DFT results

delta-TaNi$_3$, (100) surface, t$_{film}$ = 4.3 Å; LDA; electron work function: 4.98 eV